DFT results

Q: What does DFT-r2SCAN give for PdCuZnAl in P4mm?
A: The electrons per atom (filled shells, Pd 4d) is 9.5, the band centre from the Fermi level (filled shells, Pd 4d) is -3.85 eV, the electrons per atom (filled shells, Cu 3d) is 9.8, the band centre from the Fermi level (filled shells, Cu 3d) is -3.73 eV, the electrons per atom (filled shells, Zn 3d) is 10 and the band centre from the Fermi level (filled shells, Zn 3d) is -7.69 eV.

Q: What does DFT-r2SCAN give for Ti₂NbRu₃ in P4/mmm, no. 123?
A: The electrons per atom (filled shells, Ti 3d) is 2.7, the band centre from the Fermi level (filled shells, Ti 3d) is -3.04 eV, the electrons per atom (filled shells, Nb 4d) is 4.1, the band centre from the Fermi level (filled shells, Nb 4d) is -3.35 eV, the electrons per atom (filled shells, Ru 4d) is 7.3 and the band centre from the Fermi level (filled shells, Ru 4d) is -3.38 eV.

Task: estimate the DFT-r2SCAN result for Pt₉AuGa₂ in P4/mmm, no. 123.
Answer: electrons per atom (filled shells, Ga 4p) 2.1 and band centre from the Fermi level (filled shells, Ga 4p) -5.03 eV

Task: estimate the DFT-r2SCAN result for PdClF₂ in P1, no. 1.
Answer: electrons per atom (filled shells, Pd 4d) 8.1, band centre from the valence band top (filled shells, Pd 4d) -3.25 eV, electrons per atom (filled shells, Cl 3p) 5.2, band centre from the valence band top (filled shells, Cl 3p) -2.92 eV, electrons per atom (filled shells, F 2p) 5.6 and band centre from the valence band top (filled shells, F 2p) -3.92 eV

Q: What does DFT-r2SCAN give for Sr₂Cu₂SbP in P6̄m2, no. 187?
A: The electrons per atom (filled shells, P 3p) is 4.7 and the band centre from the Fermi level (filled shells, P 3p) is -3.45 eV.

Task: estimate the DFT-r2SCAN result for EuF2 in Fm-3m.
Answer: electrons per atom (filled shells, Eu 5d) 0.6, band centre from the valence band top (filled shells, Eu 5d) -8.30 eV, electrons per atom (filled shells, Eu 4f) 7.0, band centre from the valence band top (filled shells, Eu 4f) -0.15 eV, electrons per atom (filled shells, F 2p) 5.5 and band centre from the valence band top (filled shells, F 2p) -7.88 eV

Q: What does DFT-r2SCAN give for Sr5MgIn4 in P4/mmm?
A: The electrons per atom (filled shells, In 5s) is 1.6, the band centre from the Fermi level (filled shells, In 5s) is -5.16 eV, the electrons per atom (filled shells, In 5p) is 2.7 and the band centre from the Fermi level (filled shells, In 5p) is -1.19 eV.

Q: What does DFT-r2SCAN give for Sc₆RuAl in I4/mmm, no. 139?
A: The electrons per atom (filled shells, Sc 3d) is 1.8, the band centre from the Fermi level (filled shells, Sc 3d) is -1.29 eV, the electrons per atom (filled shells, Ru 4d) is 7.5, the band centre from the Fermi level (filled shells, Ru 4d) is -2.20 eV, the electrons per atom (filled shells, Al 3p) is 2.6 and the band centre from the Fermi level (filled shells, Al 3p) is -2.40 eV.